First-principles data

1. Si dangling-bond defect backed by Ge, O and Si, one each, near the interface of HfO₂/SiO₂ on Si₀.₇₅Ge₀.₂₅(001) strained to Si, 0.6 Å into the Si0.75Ge0.25 from interface 1, the upper (001) face of Si0.75Ge0.25 against SiO2, total charge 0, reaction: Si-H + H2S → Si-SH + H2: DFT-HSE06 (remark: one path at one site in one model; an end point may not be fully relaxed; not checked against measurements) transition-state energy relative to the isolated neutral passivated site and gas-phase H₂S 2.78 eV